{"formula": "InB2N2Sb", "sg": "Cm, monoclinic", "xc": "PET-OMAD-S (machine-learned potential)", "formation energy [eV/atom]": 0.1}
{"formula": "GaY2N3", "sg": "P3m1", "xc": "PET-OMAD-S (machine-learned potential)", "formation energy [eV/atom]": -1.1}
{"formula": "NiZnTi2O6", "sg": "R3, rhombohedral", "xc": "GGA-PBEsol", "remark": "doubtful", "hole mass (harmonic mean over directions) [m_e]": 2.186}
{"formula": "CaCdO2", "sg": "P4/mmm", "case": "+3.6% biaxial strain in the (001) plane", "xc": "PET-OMAD-S (machine-learned potential)", "lowest optical phonon at the zone centre (negative if imaginary) [cm⁻¹]": 115.9}
{"formula": "Zn2Cd4SeTe5", "sg": "Pmm2, orthorhombic", "xc": "GGA-PBEsol", "hole mass (harmonic mean over directions) [m_e]": 0.145}
{"formula": "Co3Au3Sn2", "sg": "R3m", "case": "at 2 GPa", "xc": "LDA", "change in volume [%]": -1.520}
{"formula": "yavapaiite-type BaMoP2O8", "xc": "GGA-PBE", "remark": "doubtful", "density of states within about 0.4 eV of the Fermi level [states/eV per atom]": 0.232, "spin polarisation near the Fermi level [%]": 99.49}
{"formula": "ordered AgCl0.75Br0.25", "sg": "P4/mmm, tetragonal", "xc": "GGA-PBE", "remark": "doubtful: the gap is so narrow that the bands may be crossed or inverted", "theoretical band gap [eV]": 0.1}
{"formula": "Fe3PdN", "sg": "Pm-3m", "case": "+1.2% biaxial strain in the (001) plane", "xc": "GGA-PBE", "volume [Å³/atom]": 12}
{"formula": "IrMn", "sg": "P4/mmm, tetragonal", "case": "+2.4% isotropic strain within the (001) plane", "xc": "LDA", "density of states within about 0.4 eV of the Fermi level [states/eV per atom]": 1.005, "largest spin moment on one atom [μB]": 1.723, "energy relative to the unstrained cell [meV/atom]": 21.13, "mean in-plane stress, positive in tension [GPa]": 11.04}
{"formula": "Cr3SiO8", "sg": "Pmmm, orthorhombic", "xc": "r²SCAN", "net magnetic moment [μB/atom]": 0.5}
{"formula": "LaThRu6B4", "sg": "P6/mmm, hexagonal", "case": "-3% isotropic strain within the (10-10) plane", "xc": "GGA-PBEsol", "volume [Å³/atom]": 13}